1. In2AgAsTe2 (I-4m2): HSE06 with spin-orbit coupling where it matters, at 300 K n-type DOS effective mass md* at the HSE06 level 0.05 mₑ
2. smirnite (Bi2O5Te): HSE06 with spin-orbit coupling where it matters, at 300 K n-type DOS effective mass md* at the HSE06 level 1.09 mₑ